Calculated properties

VFeCoGa (F-43m) / PBEsol / density of states N(E) averaged over approximately E_F ± 0.2 eV 0.822 states/eV per atom / average Fermi velocity 1.487 10⁵ m/s / spin polarisation near the Fermi level 80.34 % / max. atomic spin moment m_s 0.549 μB / MAE (positive for easy axis) 0.000 meV per atom / MCA energy density (+ easy axis, − easy plane) 0.000 MJ/m³